loss of one O atom from adsorbed HCO to the Rh(111) surface, leaving CH* and O*, at a carbon precoverage of 4.0 atoms per nm², 1.01 nm² cell
functional: RPBE//rev-vdW-DF2
remark: the layer rearranges into a higher form than its reference, and a lower one may exist
forward activation barrier from the adsorbed reactant: 1.59 eV
transition-state energy relative to the separately adsorbed products: 1.53 eV
difference in gas-referenced transition-state energy between the covered and clean surfaces (covered − clean): 0.44 eV